{"formula": "Cd4BrCl7", "sg": "Pm", "xc": "r²SCAN+D4", "formation energy referenced to the R3̄m phases of CdBr₂ and CdCl₂ [meV/atom]": 1.889}